Crystal; Symmetry; System; Theory; Remark; Result
orthorhombic RbFeZr2O6; Amm2, no. 38; -; PBEsol; not the ground state; "reciprocal of the direction-averaged inverse hole effective mass 2.150 m0; largest single-site spin moment (m_max) 3.506 Bohr magnetons"
tetragonal Li3In; I4/mmm, no. 139; -; PW91; -; average volume per atom 18.6 A^3/atom
CuAlI4; -; sheet, +1% biaxial strain in its plane; PBE+D3(BJ); doubtful; reciprocal of the direction-averaged inverse hole effective mass 0.872 m0
tetragonal ordered Sn0.1Si0.9; I-4m2, no. 119; -; GFN1-xTB (tight binding); doubtful; electron band mass 0.45 m0